formula; symmetry; functional; remark; mixing enthalpy with respect to C2/c La2Ni2O5 and C2/c La2Co2O5 [meV/atom]
triclinic NiCo3La4O10; P-1, triclinic; HSE06 hybrid DFT; doubtful: the cells may be in different spin or electronic states, so their differences needn't come from the stated change; 3.360